Q: What does mTASK give for Pb3CdSTe3 in R3m?
A: The direction-averaged hole mass mh (harmonic mean) is 0.351 mₑ.

Q: What does PBEsol give for LaPtAs in I41md (+3% biaxial strain in the (110) plane)?
A: The minimum optical phonon frequency ω_min at the Γ point (imaginary modes negative) is 39.31 cm^-1.

Q: What does LDA give for pseudocubic Si3P4 in P-43m, cubic (remark: doubtful: the gap is so narrow that the bands may be inverted)?
A: The average electron effective mass is 0.36 mₑ.

Task: estimate the HSE03 result for B1-MoN in Fm-3m, cubic.
Answer: N(E) within ~0.4 eV of EF 0.701 states/eV per atom and maximum phonon frequency at Γ (simulation cell) 403.6 cm^-1

Task: estimate the MACE-MPA-0 (machine-learned potential) result for RuCuAl2 in P6_3mc, hexagonal.
Answer: G_VRH 54.41 GPa, E_VRH 142.8 GPa, elastic stiffness constant C11 236.7 GPa, elastic stiffness constant C12 97.73 GPa, elastic stiffness constant C13 68.42 GPa and elastic stiffness constant C33 205.9 GPa

Task: estimate the PBEsol result for LaNiCuZn in R3m, rhombohedral.
Answer: electrical resistivity at 300 K 30.8 micro-ohm cm

Task: estimate the LDA result for ordered Sr0.75Ca0.25Br2 in I4/mmm, tetragonal.
Answer: ΔEf -2.59 eV per atom

Q: What does evGW0@r²SCAN give for CaAg2GeS4 in I222, orthorhombic?
A: The calculated bandgap is 1.54 eV.

Q: What does r2SCAN give for HfTi2N2 in Immm, orthorhombic (at a pressure of 10 GPa) (remark: without LO-TO splitting)?
A: The highest optical phonon frequency at Γ is 649 cm^-1.

Task: estimate the r2SCAN result for ordered Ba0.25Ca0.75S in Cmmm, orthorhombic.
Answer: static dielectric constant ε0 12.9

Task: estimate the mBEEF result for CsIF6 in R-3m, rhombohedral (remark: doubtful).
Answer: average electron effective mass 2.27 mₑ

Q: What does HSE06 give for Ti2BN in Cmcm (+2.25% shear strain between [100] and [010])?
A: The N(E) within ~0.2 eV of EF is 0.212 states/eV per atom, the E_strain is 2.398 meV/atom and the shear stress σs is 3.370 GPa.

Task: estimate the r²SCAN+SOC result for Cd2Si2PSb3 in C2.
Answer: average electron effective mass 0.09 mₑ

Task: estimate the HISS result for ordered Hf0.5Ti0.5S1.5Se0.5 in Cm, monoclinic.
Answer: calculated bandgap 0.98 eV

Task: estimate the HSE06 result for SrW2O6 in C2/m (-1% biaxial strain in the (001) plane).
Answer: longest center-to-vertex distance in the O coordination polyhedron 2.093 Å and ε⊥ (normal to the (001) plane) 0.862 %

Q: What does r2SCAN give for Mn2AlGe in I4mm (+2% uniaxial strain along [110])?
A: The minimum optical phonon frequency ω_min at the Γ point (imaginary modes negative) is 111.0 cm^-1.

Task: estimate the r²SCANh result for LiS in P-1 (on the lattice of LiSe).
Answer: calculated Eg^dir 3.083 eV

Q: What does rev-vdW-DF2 give for Li5AgCu4 in Cmmm, orthorhombic?
A: The calculated bandgap is 0.00 eV.

Q: What does HSE06 give for Mg3Zn3GeO8 in C2/m?
A: The calculated bandgap is 4.00 eV.

Task: estimate the PET-OMAD-S (machine-learned potential) result for Zr2InAlC in P4/mmm.
Answer: ΔEf -0.44 eV per atom

Task: estimate the r2SCAN result for CsRbNa2TiTe4 in P2, monoclinic (remark: doubtful).
Answer: average electron effective mass 4.73 mₑ

Q: What does PBEsol on HSE06 bands+SOC give for SrGeTe2 in R-3m, rhombohedral?
A: The mean mobility of electrons over crystal directions at 300 K is 93.64 cm²/Vs, the ab-plane electron mobility μe at T = 300 K is 126.6 cm²/Vs and the electron mobility μe in the c direction at 300 K is 27.79 cm²/Vs.

Q: What does HSE06 give for MgCN2 in R-3m, rhombohedral (-3% strain applied along the [11-20] axis)?
A: The calculated bandgap is 4.85 eV.

Task: estimate the r²SCAN+D3(BJ)-ATM result for CsAgHgSe2 in I-4m2, tetragonal.
Answer: average volume per atom 28.7 Å3/atom